Compound	Space group	Theory	Net spin moment without 4f moments (with spin-orbit coupling) [μB per formula unit]
orthorhombic Sm2Tl	Pmmn, No. 59	r²SCAN	0.95
orthorhombic IrNd3	Pnma, No. 62	r²SCAN	0.20
tetragonal ErSbZr	I4/mmm, No. 139	r²SCAN	0.09
monoclinic Ba4HoO12Pt3	C2/m, No. 12	r²SCAN	0.62